CdHgZn3Te5 (Cm), under uniaxial strain of +1% in the [001] direction / HSE06@PBE / computed Eg (direct) 1.418 eV
GeSe (germanium monoselenide), free-standing 2D crystal, biaxially strained in plane by +2.25% / revPBE / computed Eg (direct) 0.909 eV
SnSi2O6 (C2), under uniaxial strain of +2% in the [001] direction / rev-vdW-DF2 / direction-averaged hole mass mh (harmonic mean) 3.032 m_e / strain energy Es 1.203 meV per atom / uniaxial stress σ (positive in tension) 1.427 GPa
TaCuAl (Amm2) / PBEsol / density of electronic states g(E) within roughly 0.4 eV on either side of the Fermi level 0.567 states/eV per atom